Calculated properties

* CoTeSe in P2_1/c, No. 14: r2SCAN volumetric mass density 7.40 g/cm3, formation energy ΔE_cp relative to the most competing phases 8 meV atom⁻¹, atomization energy per atom 3.42 eV/atom, total density of states (TDOS) at E_F 0.28 per eV per atom